DFT results

We ran ωB97X-D3(BJ) on gaseous BMe2(OH) (name: hydroxydimethylborane) and found that its ZPE correction is 2.525 eV.

When a Zn atom (bonded to 4 O; 2.73 Å from the defect) at interstitial H (charge -1; as a hydroxyl; nearest metals Zn at 2.2 Å, Zn at 2.3 Å, In at 2.5 Å, Zn at 2.7 Å and Zn at 2.9 Å) in amorphous phase of In-Ga-Zn-O with 1:1:4 cation stoichiometry is calculated with DFT (r2SCAN) (remark: such values missed their lab check; a learned potential made the glass; metals trap two of the electrons, and in HSE06 such forms are almost never as stable as charge +1; includes a lasting rearrangement of the glass), the C_Q(⁶⁷Zn) is 27.1 MHz and the EFG tensor asymmetry is 0.68.